Calculated properties

- oxidative attack of HO2⁻ on the Ge–H bond of the germanium model cluster Ge(GeH3)(OH)2-H in water, 3 further explicit waters, etchant at 1 mol/L, multistep oxidation: r2SCAN-D4/SMD//B3LYP-D4 (remark: this method missed its lab check; the change with temperature is unreliable; ωB97M-V's barriers for Ge and SiGe are far above those from measured etch rates) log10 of the Eyring rate per bond in s⁻¹ (80 °C, 1 mol/L of etchant) 2.7
- the aqueous cleavage of the Si-C bond of Si(OH)3-CH2SiH3 (a cluster model of SiC or SiCO) by HF with H3O⁺, 3 further explicit waters, etchant at 1 mol/L, its parts already together, dissociative path: LC-ωPBE-D3(BJ)/SMD//B3LYP-D4 (remark: this method missed its lab check; the change with temperature is unreliable) log10 of the Eyring rate per bond in s⁻¹ (80 °C, 1 mol/L of preassociated etchant) -11.3
- wet-etch step in which aqueous NH2OH, reacting through its O, breaks the Si-O bond of Si(OH)F2-OSiH3 (cluster model for SiO2), 3 further explicit waters, etchant at 1 mol/L, associative path: PBE0-D3(BJ)/SMD//B3LYP-D4 (remark: this method missed its lab check; the change with temperature is unreliable) log10 of the Eyring rate per bond in s⁻¹ (80 °C, 1 mol/L of etchant) 2.1
- oxidation by aqueous H2O2 of the Si–H bond in SiGe modeled as a Si(GeH3)3–H cluster, 3 further explicit waters, etchant at 1 mol/L, multistep oxidation: PBE0-D3(BJ)/SMD//B3LYP-D4 (remark: this method missed its lab check; the change with temperature is unreliable) log10 of the Eyring rate per bond in s⁻¹ (80 °C, 1 mol/L of etchant) -8.3
- oxidation by aqueous H2O2 of the Ge–H bond in SiGe modeled as a Ge(SiH3)(OH)2–H cluster, 3 further explicit waters, etchant at 1 mol/L, one-step oxidation: PBE0-D3(BJ)/SMD//B3LYP-D4 (remark: this method missed its lab check; the change with temperature is unreliable; B3LYP-D4 and ωB97M-V disagree, so the saddle may be misplaced; ωB97M-V's barriers for Ge and SiGe are far above those from measured etch rates) log10 of the Eyring rate per bond in s⁻¹ (80 °C, 1 mol/L of etchant) -7.1
- aqueous cleavage of the Si-Si bond of Si(OH)-Si across the dimer of a nine-atom cage cut from Si(100) and capped with H (a cluster model of silicon) by water, 3 further explicit waters, in pure water, direct path with no adduct: ωB97M-V/C-PCM//B3LYP-D4 (remark: this method missed its lab check; the change with temperature is unreliable; a lower path may exist) log10 of the Eyring rate per bond in s⁻¹ (80 °C, in pure water) -0.9, log10 of the Eyring rate per bond in s⁻¹ (160 °C, in pure water) 0.1
- aqueous GeF3-H + HF reaction (Ge-H cleavage), 3 further explicit waters, etchant at 1 mol/L, associative path: DLPNO-CCSD(T)/CBS//B3LYP-D4 plus ωB97M-V/SMD solvation (remark: this method missed its lab check; the change with temperature is unreliable; ωB97M-V's barriers for Ge and SiGe are far above those from measured etch rates) log10 of the Eyring rate per bond in s⁻¹ (80 °C, 1 mol/L of etchant) -4.7
- H2SO4-induced splitting of the Si–N bond in a water-solvated silicon nitride cluster (Si(NH2)3-N(SiH3)2), 3 further explicit waters, etchant at 1 mol/L, its parts already together, associative path: LC-ωPBE-D3(BJ)/SMD//B3LYP-D4 (remark: this method missed its lab check; the change with temperature is unreliable; probably overstates the barrier, as another protonated group would leave first; ωB97M-V's Si-N barriers are far below those from measured etch rates) log10 of the Eyring rate per bond in s⁻¹ (80 °C, 1 mol/L of preassociated etchant) 1.1, log10 of the Eyring rate per bond in s⁻¹ (160 °C, 1 mol/L of preassociated etchant) 3.2